Computed values

Compound & Symmetry & Functional & Shear modulus [GPa] & Young's modulus [GPa] \\
\hline
PtNb$_{2}$Te$_{6}$ & C2/m & r²SCAN+D4 & 15 & 39 \\
W3OsC2 & P-6m2 & DFT (r2SCAN) & 223 & 559 \\